| Compound | Space group | System | Functional | WF [eV] |
|---|---|---|---|---|
| (1 0 3) Pt₆Si₅ surface | P2₁/m | - | r²SCAN | 4.85 |
| MoNiP2 | P63/mmc | (10-14) surface, no spin | r²SCAN | 4.97 |
| (1 0 1̄) Sc₅Te₆ surface | C2/m | - | r²SCAN | 3.64 |
| (101̄2) Ti₃SnC₂ surface | P6₃/mmc | - | LDA | 3.76 |
| (2 1 1) NiRhP surface | P4/nmm | spin polarisation off | r²SCAN | 4.95 |
| (1 1 2) La₂Ni₂Ag surface | Immm | spin polarisation off | r²SCAN+rVV10 | 2.96 |
| (1 3 2) CeRu₂CP surface | Cmcm | - | r²SCAN+rVV10 | 3.56 |
| (0 0 1) YCoSi₂ surface | Cmcm | spin polarisation off | r²SCAN | 4.11 |
| (2 1 1) uranium antimonide surface | Pm3̄m | - | r²SCAN | 3.83 |
| NbRhGe | Pnma | (012) surface | r²SCAN | 4.34 |
| FeTaSe3 | P21/m | (100) surface | r²SCAN+rVV10 | 5.29 |
| (2 2 1) L12 Pd₃Au surface | - | - | RPBE | 4.89 |
| (112̄6) Ta₄V₉ surface | R3̄m | - | r²SCAN | 4.01 |
| ZrCu2Al5 | I4/mmm | (114) surface | r²SCAN | 4.51 |
| SrPdCd4 | Cmcm | (100) surface | r²SCAN | 3.51 |
| (202̄1) NiAs-type PtSn surface | P6₃/mmc | - | r²SCAN | 4.57 |